Al2 C1 Nb3 (P4₁32)
functional: anisotropic Eliashberg theory in r2SCAN
superconducting transition temperature from anisotropic Eliashberg theory in r2SCAN, including any correction for spin-orbit coupling: 0.0 K